thermal ALD of Al3Sc on Al/Sc-terminated Al3Sc(111) from Sc(MeCp)3, then AlH(CH3)2, doses: 10 Pa for 2 s then 100 Pa for 10 s, with 5 s purges | a mean-field microkinetic model on rev-vdW-DF2 (worse than guessing on published processes) (remark: this model missed its lab check; growth from the precursor alone may be false; the precursor already loosens a ligand as it lands; the model has no sink for the precursor's carbon, so any that stays limits growth; no growth of Al3Sc, with solid C favoured; that may be false, as this functional puts deposition too far uphill; the co-reactant alone keeps depositing its own metal; not yet steady) | net growth per cycle (GPC) of Al at 100 °C: 0.64 atoms/nm² | net growth per cycle (GPC) of Sc at 100 °C: 0.00 atoms/nm²
O(ads) on Rh(111) predosed with O to 7.6 atoms per nm², simulation cell of 1.57 nm² in the surface plane | optB88-vdW//rev-vdW-DF2 (remark: the same calculation in rev-vdW-DF2 missed its lab check on clean surfaces; the search may have missed a lower arrangement of the layer; the clean surface's cell may differ in width) | change in adsorption energy relative to the clean surface (positive = weaker binding): 0.86 eV
substitutional Ag on the Nb site in amorphous NbN, site average | RPBE on r2SCAN geometries (remark: not checked against measurements; a learned potential made the glass) | energy of substitution with Ag and Nb chemical potentials taken from the bulk elements: 3.21 eV
amorphous Al2O3 film surface with an areal OH density of 7.2/nm², reaction Mo(C6H6)2 → Mo(C6H6)* + C6H6 at a full inhibitor layer of (dimethylamino)trimethylsilane (bound by SiMe3(NMe2) + H* → SiC3H9* + C2H7N; 2.7 per nm²), less one molecule per cell,, lateral cell area: 1.11 nm² | HSE06-D3(BJ)//r2SCAN+rVV10 (remark: not checked against measurements; a structure isn't fully relaxed; from a constrained structure, not a true saddle; one patch of a glass that a learned potential made; the slab has a lower form; the true top may be higher) | transition-state level, with the zero of energy at the separated reactants: 0.41 eV | change in transition-state energy on inhibition, inhibited minus uninhibited, most favourable site on each surface: -0.40 eV
tetragonal MoSi2 (I4/mmm), vacancy-mediated Cu diffusion, Mo-site substitutional–vacancy pair, vacancy also on the Mo site | RPBE on r2SCAN geometries (remark: the same calculation in r2SCAN missed its lab check; may not be converged with the cell's size; an upper bound) | Q at fixed vacancy concentration: 5.59 eV
methylated a-SiO2 (SiOCH model) with 2.8 Si-CH3 and 1.4 OH per nm², isopropanol adsorbed, lateral cell area: 1.45 nm² | transition-state theory on optB88-vdW//r2SCAN+rVV10 (remark: not checked against measurements; one patch of a glass that a learned potential made; the slab may have a lower form) | kB T² d ln k_des/dT for molecular desorption at 250 °C: 0.85 eV | log10 k_des (k_des in s⁻¹) for desorption of the intact molecule at 150 °C: 6.9 | log10 k_des (k_des in s⁻¹) for desorption of the intact molecule at 250 °C: 8.8 | log10 k_des (k_des in s⁻¹) for desorption of the intact molecule at 350 °C: 10.1 | log10 k_des (k_des in s⁻¹) for desorption of the intact molecule at 450 °C: 11.1
bare Ru(0001), reaction Ru(tmm)(CO)3 → C7H5O3Ru* + H* (by C-H scission; Ru(tmm)(CO)3 = tricarbonyl(trimethylenemethane)ruthenium) at a full inhibitor layer of trimethylamine (bound by NMe3 → C3H8N* + ½ H2; 3.2 per nm²), 1.57 nm² cell, gas at 10 Pa | transition-state theory on optB88-vdW//r2SCAN+rVV10 (remark: not checked against measurements; with estimated vibrations) | Arrhenius activation energy of the reaction from the adsorbed state at 250 °C: 1.46 eV | log10 of the first-order rate constant for reaction of the adsorbed species, in s⁻¹, at 250 °C: -1.6 | log10 kr (reverse reaction, kr in s⁻¹) at 250 °C: 8.3 | lg of the reactive collision probability at the surface at 250 °C: -12.6
isolated slab with 3 metal-atom layers built from bulk P21/c Hf0.5Zr0.5O2 in the (100) orientation, clean surfaces, Hf and Zr occupying alternate lattice planes | r2SCAN+rVV10 (remark: not checked against measurements; it may have no barrier to the lower form; only metastable) | surface energy γ (mean of both faces): 2.4 J/m2 | energy with respect to the bulk monoclinic (P21/c) phase: 1380.3 meV per cation | energy relative to the most stable structure found for this film: 346 meV per cation | magnitude of the vacuum-level step across the film: 1.15 eV
dissociation step Al(CH3CH(CH2)CH3)2Cl(ad) → Al(CH3CH(CH2)CH3)2(ad) + Cl(ad) on the Al/Ni-terminated NiAl(110) slab | rev-vdW-DF2 (remark: this method missed its lab check; the saddle has no imaginary mode on a rigid slab) | activation energy from the adsorbed reactant: 0.28 eV | apparent activation energy relative to the gas-phase reactant: -1.26 eV
zinc-blende InP, Si_In–P_In complex, charge +1, Cs symmetry, local vibrational mode: the 9th highest of 10 found about its light atoms, in a phonon gap | r2SCAN (remark: the defect has a further local mode, which wasn't calculated; further local modes may be missing) | proportion of the vibrational mode's kinetic energy localised on the silicon of the defect: 0.21 | kinetic energy fraction of the mode localized on a P neighbor at 2.33 Å from the defect Si: 0.16 | kinetic energy fraction of the mode localized on a P neighbor at 2.29 Å from the defect Si: 0.10 | proportion of the vibrational mode's kinetic energy localised on the phosphorus of the defect: 0.07 | modal KE fraction (nearby In, higher value of 2): 0.06 | kinetic energy fraction of the mode localized on a P neighbor at 2.21 Å from the defect Si: 0.05
loss of one Cl atom from adsorbed AlH2Cl to the Al/Rh-terminated RhAl(110) surface, leaving AlH2* and Cl* | optB88-vdW//rev-vdW-DF2 (remark: this method puts whole depositions too far uphill) | reaction energy for separately adsorbed reactants and products: 0.54 eV
gaseous Zr(iBu)(OMe)3 | PBE0-D3(BJ) | Zr-C internuclear separation (center-ligand): 2.254 Å | Zr-O internuclear separation (center-ligand): 1.921 Å | q_IAO of the central Zr: 1.54 e | Bader charge of the central Zr atom: 2.51 e
orthorhombic BaZn5 (Cmcm), r²SCAN geometry, cell setting with c < b < a | HSE06 | average carrier speed at the Fermi level: 6.66 ×10⁵ m/s
Ge(100)-(2×1), with one OH and one H on each dimer, and every OH on the same side of the row, band of the umbrella of CH3 bonded to N (3 modes per cell) at the reacting site after the step O-H* + Hf(NEtMe)4 → O-Hf(NEtMe)3* + HNEtMe, 1.3 nm² cell | r2SCAN+rVV10 (remark: not checked against measurements; this method's intensities are noisy on Si and Ge, and weak ones by twofold or more; the product may have lower forms) | surface-normal component of the infrared intensity per cell: 0.1 km/mol
the gas-phase reaction cyclo[CH2CH2CH2CH2CH2CH2CHCH] → cyclo[CH2CH2CH2CHCH2CH2CHCH] + H | a collision-limit estimate on PBE0-D3(BJ) with Lindemann falloff (remark: not checked against measurements) | lg(k_upper / s⁻¹) at 300 °C, 100 Pa of N2: -16.6
gaseous Sb(tBu)3 | PBE0-D3(BJ) | total dipole moment: 0.90 D | E_HOMO: -5.87 eV | computed HOMO-LUMO separation: 5.63 eV | zero-point vibrational energy: 956.5 kJ mol⁻¹ | S° at T = 298 K: 560 J/(mol K) | strongest IR band position (harmonic): 3012 cm⁻¹
wurtzite InN (P63mc), Zr on In's site | r2SCAN with HSE06 band edges + a hydrogenic model with r2SCAN's band mass (remark: an unsure finite-size correction; less sure for a partly filled d or f shell; this method missed its lab check) | E(+/0) - E_VBM: 0.67 eV | E_CBM - E(+/0): 0.01 eV
diamond cubic Si, Mo_i, charge +1, spin 1/2, about C3v symmetry, nucleus: Si with 4 Si at 2.35 to 2.46 Å and 1 Mo at 2.72 Å, 2.72 Å from the atom with the most spin, mean of 3 alike | DD-PBE0 on HSE06 geometries (remark: sensitive to the k-mesh) | Voronoi spin population of the atom: 0.058 electrons
amorphous-phase InGaZnO4, Zn atom (neighbours O at 2.00, 2.09, 2.09 and 2.17 Å; H at 1.71 Å; nearest metal In at 3.01 Å; 1.71 Å from the defect) at an O vacancy holding two H (charge 0; as two H on metals; the missing O was bonded to 2 Ga and 1 Zn; nearest metals Ga at 1.9 Å, Zn at 2.1 Å, Ga at 2.5 Å, Ga at 3.1 Å and Zn at 3.4 Å) | r2SCAN ΔSCF (remark: not checked against measurements; a learned potential made the glass) | EB(Zn 2p) − ⟨EB(Zn 2p, defect-free film)⟩: -0.04 eV
gas-phase reaction AlF2I → AlFI + F | r2SCAN-D4//PBE0-D3(BJ) (remark: not checked against measurements) | reaction enthalpy at 298 K: 620.7 kJ mol⁻¹
amorphous Ga-Zn-O with Ga:Zn = 5:1, O atom (bonded to 2 Ga and 1 Zn; 3.57 Å from the defect) at an O vacancy holding two H (charge 0; as two H on metals; the missing O was bonded to 2 Ga and 2 Zn; nearest metals Zn at 1.8 Å, Ga at 2.0 Å, Ga at 2.1 Å, Zn at 2.3 Å and Ga at 3.3 Å) | HSE06 on r2SCAN geometries (remark: such values missed their lab check; a learned potential made the glass) | ¹⁷O quadrupolar coupling constant C_Q: 5.31 MHz
cubic Y2O3 (Ia-3), Va_O–C_O complex, most stable configuration on the diffusion path | HSE06 (remark: a rival form or path lies close; not checked against measurements) | relaxation volume in charge state 0: -0.7 Å3
one Ag atom on defective free-standing monolayer 1H-MoS2 (a single V_S in the upper face) under 4% biaxial tension | RPBE on r2SCAN+rVV10 geometries (remark: not checked against measurements; from below, a trap on the path costs more to leave) | Ea for penetration of the sheet from above, from the landing site: 4.19 eV | activation energy for passing through the sheet from below, starting from the landing site: 2.87 eV
hexagonal SiC (P63mc), 4H, (10-11)[-12-10] shear, all other stress components relaxed | r2SCAN | lowest phonon frequency at 28% shear strain (small-supercell wavevectors, translational modes excluded, negative if imaginary): 3.05 THz